First-principles data

cubic GeTe, neutral Ge vacancy defect, periodic cell with 32 atoms
functional: PBEsol
remark: doubtful
electronic DOS in a window of about ±0.4 eV centered on the Fermi energy: 0.290 states/eV per atom

WTa3O8(010) surface in Cmmm, 3.5-Å-thick slab
functional: PBE
surface energy γ: 1.18 J m-2

ordered W0.5Mo0.5N(100) surface in Imm2, 8.5-Å-thick slab
functional: PBE
electronic DOS in a window of about ±0.2 eV centered on the Fermi energy: 0.550 states/eV per atom

Al2Ga2PSb3 in Amm2, neutral P self-interstitial, 32-atom supercell, elemental reference states
functional: PBEsol
formation enthalpy: 1.45 eV